DFT results

Crystal & Symmetry & System & Method & Result \\
\hline
Sc2GeTe (10-17) surface & R-3m, no. 166 & - & r2SCAN+rVV10 & workfunction 4.51 eV \\
LaMg3Ga2 intermetallic & C2/m, no. 12 & (311) surface plane & r²SCAN & workfunction 3.88 eV \\
Zn2BeO3 (zinc beryllium oxide) & Cmc21, no. 36 & (110) surface plane & r²SCAN & surface energy per unit area 1.26 J/m2 \\
KNa2 & P63/mmc & - & r²SCAN & magnetization M 0.00 Bohr magnetons per atom \\
stannite GaZn2CuSe4 & - & - & r²SCAN & lattice thermal conductivity along the most conductive direction at 300 K (BTE, r2SCAN) 9.93 W/m-K \\
3R-FeCuO2 & - & - & r2SCAN+U with independent particles and r2SCAN+U's gap, at long wavelengths & Δn(ω→0) in the IPA 0.143; zero-frequency IPA refractive index n(0) 2.60 \\
ZnMnCl4 (zinc manganese chloride) & P21/c, no. 14 & - & r2SCAN+U+rVV10 & atomic volume 23.2 Å^3/atom \\
TiNb2O6 (titanium niobium oxide) & P321, no. 150 & - & r²SCAN & density 5.42 g/cm³; energy relative to competing phases 49 meV atom⁻¹; cohesive energy of the solid 6.75 eV per atom; density of states at the Fermi level 0.40 per eV per atom \\